DFT results

At the r²SCAN level, Al$_{3}$NbO$_{4}$(PO$_{4}$)$_{2}$ (space group No. 5) shows a crystal density of 2.80 g/cm3, a decomposition energy ΔE$_{d}$ (compound minus competing phases) of 50 meV atom⁻¹ and a cohesive energy of 6.11 eV atom⁻¹.